First-principles data

## triclinic Ga2BaGeSe6 (P1)
r2SCAN and r2SCAN+rVV10 results
remark: signs depend on the cell's orientation
electronic part of the linear electro-optic coefficient r11: -3.32 pm/V
electronic part of the linear electro-optic coefficient r22: -2.24 pm/V
electronic part of the linear electro-optic coefficient r12: -2.02 pm/V
electronic part of the linear electro-optic coefficient r61: -1.98 pm/V
electronic part of the linear electro-optic coefficient r43: 2.14 pm/V
electronic part of the linear electro-optic coefficient r33: -0.96 pm/V